SrZn(CO3)2 (P-421m, tetragonal) | DFT (r2SCAN) | strain at the best match to Ge(001) that keeps its symmetry: 0.5 %